{"compound": "gaseous WCl5(NCMe)", "system": "name: (acetonitrile)pentachlorotungsten", "method": "G0W0@ωB97X-D3(BJ)//ωB97X-D3(BJ)", "remark": "not checked against measurements", "binding energy of occupied level 1 (counted from the highest, with levels of like energy grouped) [eV]": 8.1, "binding energy of occupied level 2 (counted from the highest, with levels of like energy grouped) [eV]": 10.3, "binding energy of occupied level 3 (counted from the highest, with levels of like energy grouped) [eV]": 10.8, "binding energy of occupied level 4 (counted from the highest, with levels of like energy grouped) [eV]": 11.1, "binding energy of occupied level 5 (counted from the highest, with levels of like energy grouped) [eV]": 11.5, "binding energy of occupied level 6 (counted from the highest, with levels of like energy grouped) [eV]": 12.3}
{"compound": "amorphous In-Zn-O with In:Zn = 1:3", "system": "O atom (bonded to 2 In and 2 Zn; 3.65 Å from the defect) at an O vacancy with one H 3.4 Å away (charge -1; as H on metal; the missing O was bonded to 4 Zn; the metals nearest to the vacant site are In at 1.8 Å, Zn at 1.9 Å, Zn at 1.9 Å, Zn at 2.7 Å and Zn at 3.1 Å)", "method": "r²SCAN", "remark": "not checked against measurements; a learned potential made the glass; it may ionize in a larger cell; metals trap two of the electrons, and in HSE06 such forms are almost never as stable as charge +1; without the cell's charged background, about 0.2 eV higher per unit of positive charge; with the core hole its sign may differ", "initial-state O 1s binding-energy shift (relative to its element's mean in the defect-free film) [eV]": -0.36, "initial-state O 1s binding-energy shift (relative to the same atom without the defect) [eV]": -0.22}